CaCu$_3$Ga$_2$ in Cmcm
functional: r²SCAN
electrons per atom (filled shells, Cu 3d): 9.7
band centre from the Fermi level (filled shells, Cu 3d): -3.35 eV
electrons per atom (filled shells, Ga 4s): 1.2
band centre from the Fermi level (filled shells, Ga 4s): -7.17 eV
electrons per atom (filled shells, Ga 4p): 2.9
band centre from the Fermi level (filled shells, Ga 4p): -3.43 eV

sodium indium neptunium sulfide (NaInNpS4) in Imma
functional: r2SCAN+rVV10
electrons per atom (filled shells, In 5s): 0.9
band centre from the valence band top (filled shells, In 5s): -5.98 eV
electrons per atom (filled shells, In 5p): 1.5
electrons per atom (filled shells, Np 6d): 2.2
electrons per atom (filled shells, Np 5f): 3.9
band centre from the valence band top (filled shells, Np 5f): -0.62 eV

CaPdZn3 in Cmcm
functional: r²SCAN
electrons per atom (filled shells, Pd 4d): 9.6
band centre from the Fermi level (filled shells, Pd 4d): -3.11 eV
electrons per atom (filled shells, Zn 3d): 10
band centre from the Fermi level (filled shells, Zn 3d): -7.46 eV

Sr$_4$Zr$_3$TiO$_{12}$ in P-1
functional: r²SCAN
electrons per atom (filled shells, Zr 4d): 1.8
band centre from the valence band top (filled shells, Zr 4d): -2.78 eV
electrons per atom (filled shells, Ti 3d): 1.9
band centre from the valence band top (filled shells, Ti 3d): -2.78 eV
electrons per atom (filled shells, O 2p): 5.1
band centre from the valence band top (filled shells, O 2p): -1.71 eV

Y3HfNi8 in R3m
functional: r²SCAN
electrons per atom (filled shells, Y 4d): 2.4
band centre from the Fermi level (filled shells, Y 4d): -2.73 eV
electrons per atom (filled shells, Hf 5d): 3.0
band centre from the Fermi level (filled shells, Hf 5d): -2.66 eV
electrons per atom (filled shells, Ni 3d): 8.8
band centre from the Fermi level (filled shells, Ni 3d): -2.08 eV

C$_{22}$H$_{10}$N$_8$PtS$_8$ in P-1
functional: r2SCAN+rVV10
electrons per atom (filled shells, H 1s): 0.7
band centre from the valence band top (filled shells, H 1s): -6.50 eV
electrons per atom (filled shells, S 3p): 3.7
band centre from the valence band top (filled shells, S 3p): -4.46 eV

EuNiO3 in Pnma
functional: r2SCAN+U
electrons per atom (filled shells, O 2p): 4.9
band centre from the Fermi level (filled shells, O 2p): -3.04 eV

La6PtP2Se3 in C2/m
functional: r2SCAN+rVV10
electrons per atom (filled shells, P 3p): 3.8
band centre from the Fermi level (filled shells, P 3p): -2.53 eV
electrons per atom (filled shells, Se 4p): 4.5
band centre from the Fermi level (filled shells, Se 4p): -4.02 eV